Computed values

According to harmonic transition-state theory on RPBE//rev-vdW-DF2, the reaction Ru(cymene)(tmm)* → Ru(tmm)* + cymene* on Ru(0001) precovered with 10.1 H per nm² (1.59 nm² cell, cymene: p-cymene, tmm: trimethylenemethane) (remark: the search may have missed a lower arrangement of the layer; any barrier to entering the layer is left out; DFT didn't follow the whole path; may be too fast, as any rise to the separated fragments isn't counted) has a base-10 logarithm of the reaction probability per incident gas molecule at 300 °C, if not blocked by the layer of -25.9.